Computed values

Calculations on the reaction MoP* → Mo* + P* on Mo/N-terminated β-Mo2N(001) with r2SCAN+rVV10//rev-vdW-DF2 (remark: the same calculation in rev-vdW-DF2 missed its lab check) yield an activation energy from the adsorbed reactant of 0.56 eV. With harmonic transition-state theory on optB88-vdW//rev-vdW-DF2, we obtain for the reaction Pt(CH3)2(cod)* → Pt(cyclo[CH2CH2CHCHCH2CHCHCH])(CH3)2* + H* on Pt(111) (cod: 1,5-cyclooctadiene) (remark: the same calculation in rev-vdW-DF2 missed its lab check on barriers; an adsorbate's ring lies on the surface, and has nearly left its metal; it probably has a faster way to split) a log10 of the reverse rate constant in s⁻¹ at 300 °C, per site at unit coverages of 6.0. With rev-vdW-DF2, we obtain for atomic N adsorbed on Al/Ru-terminated RuAl(110) (remark: this method missed its lab check) an E_form using NH3 gas and H2 gas as references of -0.07 eV. Calculations on SiH3 adsorbed on Ru(0001) precovered with 5.9 Cl per nm² (1.02 nm² cell) with rev-vdW-DF2 yield a shortest adsorbate-to-substrate Si–Ru bond distance of 2.35 Å, a shortest adsorbate-to-substrate H–Ru bond distance of 1.70 Å and a d_max(Si-H) within the adsorbate of 1.81 Å. Calculations on Sb-substituted rutile GeO2 (P42/mnm) ([Sb] = 7.5×10²⁰ cm⁻³, 2.08% of Ge sites) (periodic dopants in the neutral charge state, lattice vectors of the r2SCAN-relaxed undoped host, spin-orbit effects omitted) with TASK on r2SCAN geometries (remark: not checked against measurements) yield a height of the Fermi level above the conduction band bottom in the undoped crystal with the same free-electron density and a uniform neutralising background of 0.836 eV. With PBEsol on HSE06 geometries, we obtain for Al_Ti-Mg_Ti in rutile (TiO2) (charge 0, spin 1/2, about C1 symmetry, nucleus: Ti with 6 O at 1.79 to 2.23 Å, 2.23 Å from the atom with the most spin) (remark: a lower, rearranged state exists) an isotropic HFCC of titanium-47 of 0.77 MHz, an axial component of the ⁴⁷Ti hyperfine tensor, (A∥ − a_iso)/2 of -0.10 MHz, a nuclear quadrupole coupling constant CQ of ⁴⁷Ti of -43.4 MHz and a local spin population from Voronoi analysis of -0.004 electrons. With ωB97X-D3(BJ), we obtain for the transition state of the gas-phase protolysis TiCp(OH)Cl2 + H2O → TiCp(OH)2Cl + HCl (singlet-state reaction) a bond-forming H···Cl distance of 1.75 Å and a H–Cl Mayer bond order (forming bond) of 0.36. Calculations on Zn substituting for Cu at the (112)[1-10] symmetric tilt grain boundary in θ-CuAl2 (one solute atom per 0.83 nm²) with r2SCAN (remark: not checked against measurements; the fracture surfaces are metastable) yield a Rice-Wang change in work of separation per solute atom, solute left in its as-cleaved position (negative if embrittling) of -0.24 eV, a W_sep(segregated) − W_sep(clean), as-cleaved solute position of -0.05 J m⁻² and an E_seg^FS (substitutional in bulk CuAl2 → as-cleaved surface site, negative = bound) of -0.38 eV. With r2SCAN, we obtain for the 15 O atoms (those within 4 Å of the defect) at an O vacancy holding two H (charge 0; as two H on metals; the missing O was bonded to 2 Ga and 1 Zn; nearest metals Zn at 1.7 Å, Ga at 1.9 Å, Ga at 2.1 Å, Ga at 3.1 Å and Zn at 3.3 Å) in amorphous phase of In-Ga-Zn-O with 1:2:1 cation stoichiometry (remark: not checked against measurements; a learned potential made the glass) an average initial-state O 1s BE shift vs. the same atoms in the defect-free cell of 0.02 eV. With PBEsol, we obtain for an Al_Sn center in cassiterite (SnO2) (charge state q = 0, spin S = 1/2) (remark: sensitive to a small gap between the defect's levels) an Al–O bond-stretching force constant (6 nearest O neighbours) of 2.9 eV/Å². With HSE06 on r2SCAN geometries, we obtain for a Zn atom (bonded to 4 O; 3.39 Å from the defect) at an O vacancy with one H 2.9 Å away (charge -1; as H on metal; the missing O was bonded to 1 Ga and 3 Zn; the metals nearest to the vacant site are Zn at 1.7 Å, Ga at 1.7 Å, Zn at 1.7 Å, Zn at 2.6 Å and Zn at 2.9 Å) in amorphous In-Ga-Zn oxide (In:Ga:Zn = 1:3:6) (remark: such values missed their lab check; a learned potential made the glass; metals trap two of the electrons, and in HSE06 such forms are almost never as stable as charge +1) a ⁶⁷Zn quadrupole coupling constant (C_Q) of 16.3 MHz. With RPBE, we obtain for a single Co adatom on Cu(111) with Pb in a quarter of its top layer (remark: not checked against measurements; the added element's arrangement is assumed) a lowest-barrier direction's hop activation energy of 0.563 eV and an adatom–substrate atom exchange barrier of 0.864 eV.